Computed values

Ag3Al5 [#115], point defect Cd_Ag (next to 4 Ag and 8 Al), 1 out of 12 by AM05 → DOS within ~0.4 eV of EF 0.370 states/eV per atom
NbCl2I2 [#71], point defect V_I^{×} (site 2 of 2), 40-atom supercell, referenced to the pure elements by DFT (LDA) (remark: doubtful: it includes the strain energy of another functional's geometry) → E_form 2.29 eV
IrPd3Al4 [#146], point defect In_Al (next to 6 Al, 2 Ir and 5 Pd), 1 out of 16 by DFT-PBEsol → DOS within ~0.4 eV of EF 0.385 states/eV per atom
RbTlS [P3m1], (11-20) surface, 6.4 Å film by DFT-PBEsol → calculated electronic band gap 1.55 eV
Rh2Co5RuNi4 [#8] by DFT-r2SCAN (remark: doubtful: the reference from which the result counts may be unsound) → mixing energy relative to RhCo3Ni2 and RhRu3Ni2 in the Amm2 structure 9.109 meV per atom
AgZnGaS3 [#8], (010) face, 7.6 Å slab by DFT (LDA) → calculated electronic band gap 1.81 eV
cesium tetraiodoferrate(III) [#14] by N12 (remark: not the ground state) → largest local magnetic moment (spin contribution) 3.399 Bohr magnetons
Pb3SnS4 [P21/m], (010) surface, 10.3 Å film by DFT-HSE06 → electron affinity (EA) 3.43 eV
Cu7In [#225], point defect V_In^{×}, cell size N_atoms = 32 by AM05 → DOS within ~0.4 eV of EF 0.300 states/eV per atom
Hf2AgCu [#99], point defect Ni_Ag, 1 out of 8 by DFT-PBEsol → DOS within ~0.4 eV of EF 0.525 states/eV per atom
K2SeSO8 [#1] by DFT-PBEsol → average electron effective mass 2.47 m₀
In4Ga3P3Sb4 [#1], point defect Pb_In (site 2 of 4), 1 out of 8 by PET-MAD-S 1.6 (machine-learned potential) → ΔE_sub 0.93 eV
Sc4RuAg3 [#123] by DFT-HSE06 (remark: doubtful: it includes the strain energy of another functional's geometry) → enthalpy of formation -0.44 eV/atom
Ti2PtAl3 [#65], point defect V_Pt^{×}, 36-atom supercell, referenced to the pure elements by DFT-PBEsol → E_form 3.74 eV
Ge4SiC [#119], point defect Al_Ge (next to 2 C and 2 Ge), 1 out of 20 by DFT-HSE06 → ΔE_sub -0.59 eV
SrGeO3 [Pm-3m], Zr substituting for Sr, 1 in 8 by DFT-r2SCAN (remark: doubtful: the result may have an error that comes from the set-up or the analysis) → doped-site bond distance d_avg, averaged over the 12 nearest neighbours 2.565 Å
MgZnO2 [Pmm2], Ag substituting for Zn (site 2 of 3), 1 in 8 by DFT-PBEsol → net magnetic moment of the simulation cell (spin only) 1 Bohr magnetons, largest local magnetic moment (spin contribution) 0.278 Bohr magnetons
Ti7VC4 [#160], point defect Zr_Ti (site 2 of 3), 14.3% Zr substitution by HSE12s → DOS within ~0.4 eV of EF 0.425 states/eV per atom
Rh4PtGa5 [#123] by SOGGA → DOS within ~0.4 eV of EF 0.347 states/eV per atom
HfW3Pd4Si4 [#6] by optB86b-vdW → DOS within ~0.4 eV of EF 0.487 states/eV per atom
Ga2AlP2As [Pmm2], neutral O interstitial, 24-atom cell, from the pure elements by DFT-r2SCAN → E_form -1.33 eV
Cr2Rh3Zn [#123], (110) face, 8.5 Å slab by DFT-r2SCAN → calculated electronic band gap 0.00 eV
Ta4NbMo3 [#47], point defect Ta_Nb^{×}, 32-atom supercell, referenced to the pure elements by DFT-HSE06 (remark: doubtful: it includes the strain energy of another functional's geometry) → E_form -0.05 eV
BeCdZn2S4 [#8] by DFT-HSE06 → calculated largest eigenvalue gap in the neighborhood of the Fermi level 3.131 eV, calculated E_gap (HOMO-LUMO) 3.131 eV